Calculated properties

| compound | space group | theory | result | expt. |
|---|---|---|---|---|
| Sr3Ta2O8 | I41/a | Boltzmann equation in r2SCAN | relative coherence contribution to the lattice thermal conductivity at 300 K (BTE, r2SCAN) 30.03 %; mean relative phonon linewidth at 300 K (r2SCAN) 3.0 % | - |
| CaB2O4 | Pbcn | Boltzmann equation in r2SCAN | relative coherence contribution to the lattice thermal conductivity at 300 K (BTE, r2SCAN) 10.66 %; κ_ph anisotropy ratio (max/min, 300 K, r2SCAN-BTE) 3.79; lowest directional κ_L at 300 K (r2SCAN) 2.23 W/(m K); r2SCAN BTE mode-averaged phonon linewidth normalized by frequency at 300 K 3.35 %; average κ_L at 300 K (BTE, r2SCAN) 4.42 W/(m K) | - |
| PbSb2Te4 | R-3m | Boltzmann equation in r2SCAN+rVV10 | relative coherence contribution to the lattice thermal conductivity at 300 K (BTE, r2SCAN) 18.53 %; κ_ph anisotropy ratio (max/min, 300 K, r2SCAN-BTE) 2.35; lowest directional κ_L at 300 K (r2SCAN, phonon BTE) 0.56 W/(m K); r2SCAN BTE mode-averaged phonon linewidth normalized by frequency at 300 K 3.89 %; average κ_L at 300 K (BTE, r2SCAN) 1.06 W/(m K) | - |
| alpha-PbO2-type SnO2 | Pbcn | Boltzmann equation in r2SCAN+rVV10 | relative coherence contribution to the lattice thermal conductivity at 300 K (BTE, r2SCAN) 0.89 %; κ_ph anisotropy ratio (max/min, 300 K, r2SCAN-BTE) 1.27; lowest directional κ_L at 300 K (r2SCAN, phonon BTE) 25.11 W/(m K); r2SCAN BTE mode-averaged phonon linewidth normalized by frequency at 300 K 0.68 %; mean phonon thermal conductivity κ_ph at 300 K calculated using r2SCAN with van der Waals corrections 28.14 W/(m K) | SnO2 (P42/mnm): thermal conductivity 30.3 W/(m K) (ceramic, 311 K, 98% SnO2, bulk density 6.62 g/cm3) |
| GaGeO3 | P-31m | Boltzmann equation in r2SCAN | relative coherence contribution to the lattice thermal conductivity at 300 K (BTE, r2SCAN) 1.58 %; κ_ph anisotropy ratio (max/min, 300 K, r2SCAN-BTE) 1.50; lowest directional κ_L at 300 K (r2SCAN, phonon BTE) 20.05 W/(m K); r2SCAN BTE mode-averaged phonon linewidth normalized by frequency at 300 K 1.28 %; average κ_L at 300 K (BTE, r2SCAN) 26.69 W/(m K); mean phonon thermal conductivity κ_ph at 300 K and 20 nm grain size calculated with the r2SCAN functional 5.06 W/(m K) | - |
| Ba2La2MgZr3O12 | P1 | Boltzmann equation in r2SCAN | relative coherence contribution to the lattice thermal conductivity at 300 K (BTE, r2SCAN) 27.05 %; κ_ph anisotropy ratio (max/min, 300 K, r2SCAN-BTE) 1.10; lowest directional κ_L at 300 K (r2SCAN, phonon BTE) 2.11 W/(m K); r2SCAN BTE mode-averaged phonon linewidth normalized by frequency at 300 K 3.78 %; orientationally averaged κ_lat at 300 K from r2SCAN 2.19 W/(m K) | - |
| GaSiS3 | P-31m | Boltzmann equation in r2SCAN+rVV10 | relative coherence contribution to the lattice thermal conductivity at 300 K (BTE, r2SCAN) 6.69 %; lattice thermal conductivity anisotropy κ_max/κ_min at 300 K (dispersion-corrected r2SCAN) 2.71; lowest directional κ_L at 300 K (r2SCAN, phonon BTE) 1.63 W/(m K); mode-averaged phonon linewidth normalized by frequency at 300 K in r2SCAN with van der Waals corrections 3.5 %; average κ_L at 300 K (BTE, r2SCAN) 3.50 W/(m K) | - |
| Y5AuSe4 | I4/m | Boltzmann equation in r2SCAN+rVV10 | relative coherence contribution to the lattice thermal conductivity at 300 K (BTE, r2SCAN) 1.23 %; mode-averaged phonon linewidth normalized by frequency at 300 K in r2SCAN with van der Waals corrections 0.5 % | - |